Computed values

Crystal  Theory  Remark  Result
glassy Al₀.₅₃Ta₀.₃₆Ti₀.₁₁Ox  r²SCAN+rVV10  a learned potential made the glass  volumetric mass density 5.416 g/cm³; Young's modulus E 120 GPa; average cation coordination number 5.05; mean bond length ⟨d⟩ 1.886 Å; energy of formation ΔEf -3.13 eV per atom
glassy B₀.₅₉P₀.₂₃Al₀.₁₈Ox  r²SCAN+rVV10  a learned potential made the glass  volumetric mass density 2.172 g/cm³; Young's modulus E 42.6 GPa; average cation coordination number 3.53; mean bond length ⟨d⟩ 1.499 Å; energy of formation ΔEf -2.59 eV per atom
glassy Ge–Se–S (9 at.% Ge, 67 at.% Se and 24 at.% S)  r²SCAN+rVV10  a learned potential made the glass  volumetric mass density 3.711 g/cm³; Young's modulus E 11.8 GPa; average atomic coordination 2.18; mean bond length ⟨d⟩ 2.301 Å; energy of formation ΔEf 0.00786 eV per atom
glassy Si₀.₄₉B₀.₂₁Al₀.₁₅Zn₀.₁₅Ox  r²SCAN+rVV10  a learned potential made the glass  volumetric mass density 2.589 g/cm³; Young's modulus E 58.0 GPa; average cation coordination number 3.83; mean bond length ⟨d⟩ 1.665 Å; energy of formation ΔEf -2.73 eV per atom
amorphous C50H50 at 2.229 g/cm³  r²SCAN+rVV10  a learned potential made the glass  Young's modulus E 257 GPa; average atomic coordination 3.78; mean bond length ⟨d⟩ 1.495 Å; energy of formation ΔEf 0.181 eV per atom; pressure (p) 30 GPa
glassy Zn₀.₇₁Si₀.₂₉Ox  r²SCAN+rVV10  a learned potential made the glass  volumetric mass density 4.464 g/cm³; Young's modulus E 89.6 GPa; average cation coordination number 4.16; mean bond length ⟨d⟩ 1.889 Å; energy of formation ΔEf -2.11 eV per atom
glassy Ge–Se–S (16 at.% Ge, 54 at.% Se and 30 at.% S)  r²SCAN with HSE06's shift  a learned potential made the glass; this method failed a lab check: Tauc gap, between like materials  computed Tauc optical gap 2.05 eV
amorphous Hf78Sc22 oxide  r²SCAN+rVV10  a learned potential made the glass  volumetric mass density 8.354 g/cm³; Young's modulus E 145 GPa; average cation coordination number 6.35; mean bond length ⟨d⟩ 2.110 Å; energy of formation ΔEf -3.74 eV per atom
glassy Zn₀.₅₅Ga₀.₃₆Ge₀.₀₉Ox  r²SCAN+rVV10  a learned potential made the glass  volumetric mass density 5.248 g/cm³; Young's modulus E 91.1 GPa; average cation coordination number 4.32; mean bond length ⟨d⟩ 1.927 Å; energy of formation ΔEf -1.76 eV per atom
glassy Ge–Sb–Te–Se (9 at.% Ge, 23 at.% Sb, 63 at.% Te and 5 at.% Se)  r²SCAN+rVV10  a learned potential made the glass  volumetric mass density 5.699 g/cm³; Young's modulus E 20.9 GPa; average atomic coordination 2.61; mean bond length ⟨d⟩ 2.813 Å; energy of formation ΔEf 0.0165 eV per atom
amorphous Ta45Al37Hf18 oxide  r²SCAN+rVV10  a learned potential made the glass  volumetric mass density 6.832 g/cm³; Young's modulus E 122 GPa; average cation coordination number 5.41; mean bond length ⟨d⟩ 1.947 Å; energy of formation ΔEf -3.21 eV per atom
glassy La₀.₅Sr₀.₅Ox  r²SCAN+rVV10  a learned potential made the glass  volumetric mass density 5.208 g/cm³; Young's modulus E 57.0 GPa; average cation coordination number 5.53; mean bond length ⟨d⟩ 2.461 Å; energy of formation ΔEf -3.28 eV per atom
glassy Si–As–Se (19 at.% Si, 15 at.% As and 66 at.% Se)  r²SCAN+rVV10  a learned potential made the glass  volumetric mass density 3.703 g/cm³; Young's modulus E 12.1 GPa; average atomic coordination 2.53; mean bond length ⟨d⟩ 2.343 Å; energy of formation ΔEf -0.247 eV per atom
glassy Ge–As–Se–S (36 at.% Ge, 15 at.% As, 44 at.% Se and 5 at.% S)  r²SCAN with HSE06's shift  a learned potential made the glass  refractive index at 1550 nm 3.133
glassy zirconium silicon hafnium oxide (Si/(Zr+Si+Hf) = 0.34, Hf/(Zr+Si+Hf) = 0.2)  r²SCAN  a learned potential made the glass  static relative permittivity 13.8
glassy Si-La-O-N (cation ratio Si:La = 77:23, N/(N+O) = 0.76)  r²SCAN  a learned potential made the glass  static relative permittivity 14.0
glassy Al-Mg-B-O-N (cation ratio Al:Mg:B = 66:29:5, N/(N+O) = 0.08)  r²SCAN+rVV10  a learned potential made the glass  volumetric mass density 2.988 g/cm³; Young's modulus E 135 GPa; average cation coordination number 4.39; mean bond length ⟨d⟩ 1.860 Å; energy of formation ΔEf -2.95 eV per atom
glassy Hf-Y-Mg-O-N (cation ratio Hf:Y:Mg = 62:20:18, N/(N+O) = 0.3)  r²SCAN  a learned potential made the glass  static relative permittivity 20.5
glassy silicon-carbon (62 at.% Si and 38 at.% C, density 2.255 g/cm³)  r²SCAN+rVV10  a learned potential made the glass  Young's modulus E 129 GPa; mean bond length ⟨d⟩ 2.019 Å; energy of formation ΔEf 0.325 eV per atom; pressure (p) -5.1 GPa
amorphous Ge38As31Te31  r²SCAN with HSE06's shift  a learned potential made the glass; this method failed a lab check: Tauc gap, between like materials  computed Tauc optical gap 0.282 eV
glassy SiPOx (Si:P = 88:12)  r²SCAN+rVV10  a learned potential made the glass  volumetric mass density 2.321 g/cm³; Young's modulus E 68.8 GPa; average cation coordination number 4.01; mean bond length ⟨d⟩ 1.611 Å; energy of formation ΔEf -2.88 eV per atom
glassy As–Sb–S (9 at.% As, 59 at.% Sb and 32 at.% S)  r²SCAN+rVV10  a learned potential made the glass  volumetric mass density 5.106 g/cm³; Young's modulus E 27.1 GPa; average atomic coordination 2.75; mean bond length ⟨d⟩ 2.675 Å; energy of formation ΔEf -0.0277 eV per atom
amorphous In69Sn31 oxide  r²SCAN with HSE06's shift  a learned potential made the glass  refractive index at 633 nm 2.112
glassy Si:H (12 at.% H, density 2.144 g/cm³)  r²SCAN  a learned potential made the glass  static relative permittivity 14.3